ZrSi2/CdS(000-1) stack by r2SCAN with HSE06 band edges (remark: this method failed a lab check: a barrier's change between two contacts on one III–V crystal; this method failed a lab check: a barrier's change between two nitrides or other such compounds on Si or Ge) -> ΦBn 0.13 eV, ΦBp 2.03 eV
YIr on c-BN(001) by r2SCAN with HSE06 band edges (remark: this method failed its lab check) -> ΦBn 3.58 eV, ΦBp 2.20 eV
Pmmn Ag3Sn(001) on R-3m BaSiF6(11-20) by r2SCAN+rVV10 with HSE06 band edges (remark: this method failed a lab check: a barrier's change between two metals on one substrate) -> ΦBn 4.14 eV, ΦBp 6.17 eV
CoSi/Si(110) stack, with In segregated at the interface by r2SCAN with HSE06 band edges (remark: this method failed its lab check) -> ΦBn 0.61 eV, ΦBp 0.51 eV
YCu2/Ge(111) stack by r2SCAN with HSE06 band edges (remark: this method failed its lab check) -> ΦBn 0.52 eV, ΦBp 0.14 eV
TaIr3/BP(001) stack by r2SCAN with HSE06 band edges (remark: this method failed its lab check) -> ΦBn 1.31 eV, ΦBp 0.64 eV
VP/β-Ga2O3(100) stack by r2SCAN with HSE06 band edges (remark: this method failed its lab check) -> ΦBn 0.00 eV, ΦBp 4.19 eV
Im-3m W(110)/I-42d ZnSiAs2(110) stack by r2SCAN+rVV10 with HSE06 band edges (remark: this method failed a lab check: a barrier's change between two metals on one substrate) -> ΦBn 0.73 eV, ΦBp 0.97 eV
Fm-3m Co(110)/F-43m ScNiSb(110) stack by r2SCAN+rVV10 with HSE06 band edges (remark: this method failed a lab check: a barrier's change between two metals on one substrate) -> ΦBn 0.25 eV, ΦBp 0.11 eV
NbAl3/ZnO(0001) stack by r2SCAN with HSE06 band edges (remark: this method failed its lab check) -> ΦBn -0.56 eV, ΦBp 3.06 eV
Cmce Ga(001) on P4/nmm WO3(001) by r2SCAN+rVV10 with HSE06 band edges (remark: this method failed a lab check: a barrier's change between two metals on one substrate) -> ΦBn -0.76 eV, ΦBp 2.42 eV
Y0.7Ga0.3O1.5/GaN by r2SCAN with hybrid band edges (remark: a learned potential made the glass; this method failed a lab check: barrier for electrons) -> ΔEc (insulator minus the semiconductor) 1.231 eV